Relaxed structures from a DFT study of As on Ga's site at the P core of the Lomer edge dislocation in GaP (F-43m)

They can include metastable forms and reference structures, such as a clean host or a free molecule. Learned potentials proposed many of the starting structures, and made any amorphous part.

The defect in the dipole's cell (AsGa279P280), relaxed in r2SCAN:
560
Lattice="19.1433 -19.3605 -1.9294 19.1434 19.3605 1.9258 0 0 15.4207" pbc="T T T"
Ga 19.205 -17.282 -0.003
P 21.215 -15.907 0
P 17.472 -15.769 0.033
Ga 19.671 -11.751 0.003
Ga 23.496 -11.805 -0.001
Ga 15.912 -11.667 0
Ga 12.148 -11.506 -0.002
P 25.492 -10.461 -0.002
P 21.604 -10.375 0
P 10.208 -10.256 -0.002
P 14.078 -10.26 -0.001
P 17.823 -10.332 0
Ga 8.289 -6.414 -0.001
Ga 12.113 -6.414 -0.001
Ga 15.864 -6.31 -0.001
Ga 19.582 -6.222 -0.002
Ga 23.434 -6.215 -0.002
Ga 27.348 -6.155 -0.003
Ga 31.295 -6.136 -0.003
P 10.2 -5.16 -0.001
P 6.453 -5.024 -0.001
P 13.948 -5.024 -0.001
P 17.649 -4.84 -0.002
P 21.457 -4.829 -0.002
P 25.335 -4.781 -0.003
P 33.318 -4.773 -0.003
P 29.3 -4.689 -0.003
Ga 8.997 -1.192 -0.001
Ga 11.416 -1.191 -0.001
Ga 5.335 -0.791 0
Ga 15.084 -0.79 -0.002
As 31.886 -0.766 -0.004
Ga 1.496 -0.7 0
Ga 18.938 -0.715 -0.002
Ga 22.818 -0.676 -0.002
Ga 26.754 -0.606 -0.003
Ga 35.871 -0.566 -0.003
P 18.785 -18.638 1.918
Ga 21.409 -14.545 1.929
P 23.416 -13.198 1.928
P 19.579 -13.101 1.942
P 15.844 -12.986 1.931
Ga 10.204 -8.965 1.926
Ga 14.064 -8.967 1.926
Ga 17.82 -8.994 1.927
Ga 21.596 -8.992 1.929
Ga 25.475 -9.036 1.928
P 8.269 -7.706 1.926
P 12.136 -7.704 1.926
P 15.942 -7.624 1.927
P 19.685 -7.588 1.927
P 23.526 -7.613 1.928
P 27.402 -7.581 1.929
Ga 10.2 -3.881 1.927
Ga 6.569 -3.716 1.927
Ga 13.83 -3.716 1.927
Ga 17.454 -3.483 1.926
Ga 21.268 -3.456 1.926
Ga 25.186 -3.389 1.928
Ga 33.445 -3.369 1.917
P 8.444 -2.428 1.926
P 11.957 -2.429 1.927
P 4.91 -2.129 1.926
P 15.488 -2.127 1.926
P 19.273 -2.065 1.926
P 23.125 -2.037 1.927
P 35.518 -1.999 1.899
P 27.105 -1.946 1.933
Ga 7.867 1.831 1.928
Ga 12.556 1.831 1.927
Ga 3.906 2.018 1.929
Ga 16.53 2.012 1.926
Ga 20.392 2.057 1.926
Ga 24.182 2.113 1.926
Ga 34.683 2.237 1.92
Ga 27.728 2.548 1.915
Ga 31.07 2.515 1.928
P 10.213 2.984 1.927
P 6.005 3.334 1.928
P 14.427 3.328 1.926
P 18.377 3.438 1.926
P 22.2 3.487 1.926
P 25.782 3.75 1.919
P 32.979 3.775 1.931
P 29.404 4.066 1.901
Ga 8.269 7.411 1.927
Ga 12.147 7.412 1.927
Ga 16.066 7.553 1.926
Ga 19.903 7.588 1.925
Ga 23.653 7.685 1.924
Ga 27.42 7.842 1.922
P 10.206 8.877 1.927
P 14.066 8.901 1.926
P 17.964 8.972 1.926
P 21.74 9.021 1.925
P 25.487 9.09 1.924
Ga 23.68 13.05 1.925
Ga 19.954 13.146 1.926
Ga 16.098 13.158 1.926
P 18.074 14.541 1.926
P 21.893 14.52 1.926
Ga 17.632 -14.453 1.958
Ga 29.226 -3.297 1.952
P 31.368 -2.032 1.961
Ga 19.166 -17.298 3.85
P 33.324 -4.766 3.849
Ga 35.856 -0.658 3.84
Ga 31.916 -0.57 3.835
P 34.058 0.823 3.809
Ga 25.669 5.079 3.846
Ga 29.372 5.335 3.831
P 23.731 6.356 3.849
P 27.437 6.547 3.841
Ga 18.238 15.932 3.845
P 20.261 17.302 3.848
P 17.369 -15.856 3.852
P 21.183 -15.917 3.852
Ga 23.493 -11.806 3.856
Ga 15.907 -11.662 3.855
Ga 19.67 -11.749 3.867
Ga 12.142 -11.508 3.854
P 25.49 -10.462 3.856
P 21.603 -10.374 3.86
P 10.204 -10.257 3.853
P 14.072 -10.259 3.854
P 17.82 -10.33 3.856
Ga 8.289 -6.416 3.854
Ga 12.112 -6.414 3.854
Ga 15.864 -6.309 3.854
Ga 19.583 -6.22 3.854
Ga 23.438 -6.211 3.855
Ga 27.351 -6.158 3.867
Ga 31.307 -6.138 3.854
P 10.2 -5.16 3.854
P 6.454 -5.025 3.855
P 13.948 -5.023 3.854
P 17.649 -4.839 3.853
P 21.459 -4.828 3.854
P 25.341 -4.78 3.857
P 29.31 -4.703 3.875
Ga 8.992 -1.19 3.854
Ga 11.413 -1.189 3.854
Ga 5.32 -0.791 3.854
Ga 15.084 -0.79 3.854
Ga 1.462 -0.709 3.85
Ga 18.94 -0.715 3.854
Ga 22.823 -0.673 3.854
Ga 26.77 -0.582 3.86
P 7.423 0.515 3.853
P 12.985 0.515 3.854
P 3.519 0.669 3.853
P 16.891 0.665 3.854
P 20.767 0.711 3.854
P 24.652 0.779 3.855
P 28.236 1.279 3.853
P 30.476 1.287 3.864
Ga 10.211 4.449 3.855
Ga 6.158 4.715 3.856
Ga 14.266 4.712 3.854
Ga 18.164 4.806 3.853
Ga 21.979 4.849 3.853
Ga 33.048 5.1 3.851
P 8.252 5.968 3.856
P 12.17 5.967 3.854
P 16.154 6.157 3.854
P 20.018 6.219 3.853
P 31.285 6.572 3.851
Ga 10.199 10.318 3.856
Ga 14.07 10.333 3.853
Ga 17.956 10.364 3.853
Ga 21.731 10.364 3.852
Ga 25.49 10.387 3.851
P 23.61 11.731 3.852
P 12.13 11.79 3.854
P 16.02 11.75 3.852
P 19.863 11.772 3.852
Ga 22.08 15.879 3.854
P 18.784 -18.643 5.781
Ga 21.393 -14.553 5.78
Ga 17.584 -14.504 5.781
P 23.404 -13.205 5.78
P 19.545 -13.132 5.781
P 15.838 -12.989 5.781
Ga 10.201 -8.966 5.782
Ga 14.061 -8.965 5.781
Ga 17.818 -8.99 5.781
Ga 21.601 -8.985 5.782
Ga 25.476 -9.036 5.785
P 8.268 -7.706 5.782
P 12.134 -7.704 5.782
P 15.94 -7.623 5.782
P 19.686 -7.586 5.781
P 23.531 -7.609 5.782
P 27.406 -7.583 5.79
Ga 10.202 -3.881 5.782
Ga 6.572 -3.717 5.782
Ga 13.831 -3.715 5.782
Ga 17.458 -3.482 5.781
Ga 21.277 -3.453 5.781
Ga 25.213 -3.378 5.781
Ga 33.481 -3.37 5.779
Ga 29.338 -3.236 5.778
P 8.446 -2.428 5.782
P 11.957 -2.428 5.782
P 4.913 -2.129 5.782
P 15.49 -2.127 5.781
P 19.279 -2.065 5.781
P 23.138 -2.035 5.781
P 35.552 -2.024 5.774
P 27.144 -1.935 5.782
P 31.548 -1.934 5.767
Ga 7.855 1.829 5.782
Ga 12.553 1.831 5.782
Ga 3.882 2.013 5.782
Ga 16.527 2.012 5.781
Ga 20.387 2.057 5.781
Ga 24.172 2.115 5.782
Ga 34.528 2.12 5.765
Ga 27.704 2.567 5.779
Ga 31.011 2.575 5.789
P 10.207 2.982 5.782
P 5.989 3.33 5.782
P 14.425 3.328 5.782
P 18.373 3.439 5.781
P 22.192 3.489 5.781
P 25.76 3.763 5.779
P 32.949 3.777 5.779
P 29.354 4.112 5.777
Ga 8.268 7.411 5.784
Ga 12.147 7.412 5.782
Ga 16.066 7.554 5.781
Ga 19.902 7.588 5.78
Ga 23.652 7.684 5.778
Ga 27.42 7.837 5.771
P 10.206 8.877 5.784
P 14.066 8.902 5.782
P 17.964 8.973 5.78
P 21.74 9.021 5.779
P 25.488 9.087 5.776
Ga 23.682 13.047 5.781
Ga 19.955 13.146 5.777
Ga 16.1 13.161 5.776
P 18.077 14.546 5.773
P 21.896 14.518 5.781
Ga 19.166 -17.298 7.712
P 17.369 -15.857 7.71
P 21.183 -15.918 7.709
Ga 19.669 -11.75 7.695
Ga 23.491 -11.809 7.705
Ga 15.906 -11.662 7.707
Ga 12.142 -11.508 7.709
P 25.488 -10.468 7.706
P 21.602 -10.376 7.701
P 10.204 -10.257 7.71
P 14.072 -10.259 7.708
P 17.82 -10.331 7.706
Ga 8.29 -6.416 7.71
Ga 12.113 -6.414 7.709
Ga 15.865 -6.308 7.709
Ga 19.586 -6.219 7.708
Ga 23.445 -6.208 7.708
Ga 27.371 -6.135 7.708
Ga 31.321 -6.129 7.707
P 10.201 -5.16 7.709
P 6.455 -5.025 7.71
P 13.949 -5.023 7.709
P 17.651 -4.839 7.708
P 21.464 -4.827 7.708
P 25.351 -4.773 7.708
P 33.343 -4.77 7.707
P 29.346 -4.662 7.708
Ga 8.991 -1.19 7.709
Ga 11.413 -1.189 7.71
Ga 5.319 -0.791 7.71
Ga 15.085 -0.79 7.709
Ga 1.463 -0.712 7.71
Ga 18.94 -0.715 7.709
Ga 22.825 -0.672 7.708
Ga 35.867 -0.666 7.707
Ga 26.778 -0.579 7.708
Ga 31.93 -0.577 7.707
P 7.421 0.514 7.71
P 12.985 0.515 7.709
P 3.516 0.667 7.71
P 16.892 0.665 7.708
P 20.767 0.711 7.708
P 24.654 0.78 7.708
P 34.046 0.794 7.707
P 28.233 1.287 7.708
P 30.474 1.286 7.707
Ga 10.207 4.447 7.709
Ga 6.149 4.712 7.71
Ga 14.264 4.712 7.709
Ga 18.162 4.807 7.709
Ga 21.974 4.851 7.709
Ga 25.66 5.087 7.708
Ga 33.048 5.096 7.707
Ga 29.354 5.361 7.708
P 8.247 5.965 7.709
P 12.168 5.967 7.709
P 16.152 6.158 7.709
P 20.014 6.221 7.709
P 23.723 6.361 7.708
P 27.42 6.564 7.708
P 31.283 6.57 7.707
Ga 10.204 10.319 7.711
Ga 14.074 10.334 7.709
Ga 17.957 10.366 7.707
Ga 21.732 10.363 7.707
Ga 25.493 10.38 7.708
P 23.614 11.727 7.708
P 12.137 11.791 7.712
P 16.023 11.753 7.706
P 19.865 11.773 7.706
Ga 18.266 15.915 7.706
Ga 22.087 15.878 7.708
P 20.269 17.299 7.706
P 18.785 -18.638 9.644
Ga 17.631 -14.453 9.603
Ga 21.409 -14.546 9.632
P 23.415 -13.2 9.633
P 19.579 -13.102 9.619
P 15.844 -12.987 9.632
Ga 10.204 -8.965 9.638
Ga 14.064 -8.967 9.636
Ga 17.82 -8.994 9.635
Ga 21.597 -8.993 9.631
Ga 25.475 -9.038 9.629
P 8.27 -7.706 9.638
P 12.137 -7.704 9.637
P 15.943 -7.624 9.635
P 19.686 -7.588 9.635
P 23.528 -7.613 9.632
P 27.405 -7.584 9.625
Ga 10.202 -3.881 9.637
Ga 6.572 -3.716 9.637
Ga 13.832 -3.715 9.637
Ga 17.458 -3.483 9.636
Ga 21.277 -3.454 9.636
Ga 25.213 -3.378 9.635
Ga 33.481 -3.37 9.635
Ga 29.337 -3.236 9.637
P 8.446 -2.428 9.637
P 11.957 -2.428 9.637
P 4.913 -2.129 9.638
P 15.491 -2.127 9.636
P 19.279 -2.065 9.636
P 23.138 -2.036 9.635
P 35.552 -2.024 9.64
P 27.144 -1.935 9.634
P 31.548 -1.934 9.647
Ga 7.855 1.829 9.637
Ga 12.553 1.831 9.637
Ga 3.882 2.013 9.639
Ga 16.528 2.012 9.636
Ga 20.387 2.058 9.636
Ga 24.172 2.115 9.635
Ga 34.528 2.12 9.649
Ga 27.704 2.567 9.636
Ga 31.011 2.575 9.626
P 10.207 2.982 9.637
P 5.989 3.33 9.637
P 14.425 3.328 9.637
P 18.373 3.439 9.636
P 22.192 3.49 9.636
P 25.76 3.763 9.637
P 32.949 3.777 9.635
P 29.354 4.112 9.638
Ga 8.269 7.409 9.636
Ga 12.149 7.411 9.637
Ga 16.067 7.554 9.637
Ga 19.902 7.59 9.637
Ga 23.652 7.685 9.638
Ga 27.42 7.837 9.644
P 10.208 8.875 9.636
P 14.067 8.902 9.637
P 17.963 8.976 9.637
P 21.739 9.023 9.637
P 25.487 9.087 9.64
Ga 23.684 13.047 9.635
Ga 19.961 13.142 9.636
Ga 16.108 13.155 9.637
P 18.085 14.539 9.636
P 21.898 14.519 9.636
P 17.471 -15.77 11.528
Ga 27.351 -6.159 11.548
P 29.309 -4.704 11.54
Ga 19.204 -17.283 11.565
P 21.215 -15.907 11.561
Ga 19.671 -11.751 11.558
Ga 23.496 -11.805 11.561
Ga 15.912 -11.667 11.563
Ga 12.148 -11.506 11.565
P 25.492 -10.462 11.56
P 21.604 -10.376 11.56
P 10.208 -10.256 11.565
P 14.078 -10.26 11.563
P 17.823 -10.332 11.562
Ga 8.29 -6.415 11.565
Ga 12.114 -6.414 11.564
Ga 15.865 -6.31 11.564
Ga 19.583 -6.222 11.563
Ga 23.437 -6.214 11.56
Ga 31.306 -6.138 11.561
P 10.201 -5.16 11.564
P 6.454 -5.025 11.565
P 13.949 -5.024 11.564
P 17.65 -4.84 11.563
P 21.459 -4.829 11.562
P 25.34 -4.782 11.558
P 33.324 -4.765 11.566
Ga 8.992 -1.19 11.564
Ga 11.413 -1.189 11.565
Ga 5.319 -0.791 11.566
Ga 15.084 -0.79 11.564
Ga 1.462 -0.71 11.57
Ga 18.94 -0.715 11.563
Ga 22.823 -0.673 11.562
Ga 35.856 -0.658 11.574
Ga 26.769 -0.582 11.556
Ga 31.916 -0.57 11.579
P 7.423 0.515 11.566
P 12.985 0.515 11.564
P 3.518 0.669 11.568
P 16.891 0.665 11.563
P 20.766 0.711 11.563
P 24.652 0.779 11.562
P 34.058 0.823 11.605
P 28.236 1.279 11.562
P 30.476 1.287 11.551
Ga 10.211 4.448 11.564
Ga 6.158 4.714 11.563
Ga 14.266 4.712 11.564
Ga 18.164 4.806 11.564
Ga 21.978 4.85 11.564
Ga 25.669 5.08 11.569
Ga 33.047 5.1 11.564
Ga 29.372 5.335 11.584
P 8.253 5.967 11.563
P 12.171 5.967 11.564
P 16.154 6.158 11.564
P 20.018 6.22 11.564
P 23.73 6.357 11.566
P 27.437 6.547 11.574
P 31.285 6.572 11.564
Ga 10.204 10.318 11.562
Ga 14.074 10.334 11.564
Ga 17.957 10.366 11.566
Ga 21.731 10.365 11.565
Ga 25.49 10.387 11.565
P 23.611 11.731 11.564
P 12.137 11.791 11.562
P 16.022 11.754 11.568
P 19.864 11.774 11.567
Ga 18.266 15.915 11.566
Ga 22.088 15.878 11.564
P 20.269 17.299 11.566
P 18.839 -18.625 13.491
Ga 17.631 -14.46 13.491
Ga 21.415 -14.543 13.491
P 23.42 -13.196 13.49
P 19.58 -13.104 13.491
P 15.847 -12.989 13.492
Ga 10.204 -8.964 13.492
Ga 14.065 -8.967 13.492
Ga 17.82 -8.995 13.491
Ga 21.597 -8.993 13.49
Ga 25.475 -9.036 13.489
P 8.27 -7.705 13.492
P 12.138 -7.704 13.492
P 15.943 -7.624 13.491
P 19.686 -7.589 13.491
P 23.527 -7.613 13.489
P 27.403 -7.581 13.486
Ga 10.2 -3.881 13.492
Ga 6.569 -3.716 13.492
Ga 13.831 -3.716 13.491
Ga 17.454 -3.483 13.491
Ga 21.268 -3.456 13.49
Ga 25.185 -3.39 13.487
Ga 33.445 -3.369 13.498
Ga 29.225 -3.297 13.463
P 8.444 -2.428 13.492
P 11.957 -2.429 13.492
P 4.91 -2.128 13.494
P 15.489 -2.128 13.491
P 19.274 -2.065 13.491
P 23.125 -2.038 13.489
P 31.367 -2.032 13.453
P 35.517 -1.998 13.515
P 27.105 -1.947 13.482
Ga 7.867 1.831 13.492
Ga 12.556 1.831 13.492
Ga 3.906 2.018 13.492
Ga 16.53 2.012 13.491
Ga 20.392 2.057 13.491
Ga 24.182 2.113 13.491
Ga 34.682 2.237 13.494
Ga 27.728 2.548 13.5
Ga 31.07 2.515 13.487
P 10.213 2.983 13.492
P 6.005 3.333 13.492
P 14.427 3.328 13.492
P 18.377 3.438 13.491
P 22.2 3.488 13.491
P 25.782 3.751 13.496
P 32.979 3.775 13.483
P 29.404 4.066 13.514
Ga 8.27 7.411 13.491
Ga 12.148 7.412 13.492
Ga 16.067 7.554 13.492
Ga 19.903 7.588 13.492
Ga 23.653 7.686 13.492
Ga 27.42 7.842 13.494
P 10.208 8.877 13.491
P 14.066 8.902 13.492
P 17.965 8.973 13.493
P 21.74 9.021 13.492
P 25.487 9.09 13.492
Ga 23.681 13.049 13.491
Ga 19.954 13.147 13.495
Ga 16.1 13.161 13.498
P 18.077 14.547 13.499
P 21.895 14.52 13.492
P 7.434 0.516 15.42
P 12.986 0.514 15.419
P 3.544 0.674 15.421
P 16.891 0.665 15.419
P 20.766 0.71 15.419
P 24.65 0.773 15.418
P 34.26 1.059 15.418
P 28.244 1.229 15.418
P 30.501 1.175 15.418
Ga 10.212 4.449 15.42
Ga 6.161 4.716 15.42
Ga 14.267 4.712 15.419
Ga 18.165 4.806 15.419
Ga 21.981 4.849 15.419
Ga 25.67 5.081 15.418
Ga 33.054 5.091 15.418
Ga 29.373 5.35 15.418
P 8.255 5.969 15.419
P 12.171 5.967 15.42
P 16.155 6.157 15.419
P 20.019 6.218 15.419
P 23.731 6.357 15.418
P 27.435 6.552 15.418
P 31.294 6.571 15.418
Ga 10.199 10.317 15.419
Ga 14.07 10.333 15.42
Ga 17.956 10.364 15.42
Ga 21.732 10.364 15.419
Ga 25.49 10.387 15.418
P 23.61 11.732 15.419
P 12.13 11.79 15.42
P 16.02 11.75 15.421
P 19.863 11.772 15.42
Ga 18.238 15.933 15.428
Ga 22.079 15.88 15.419
P 20.261 17.303 15.425
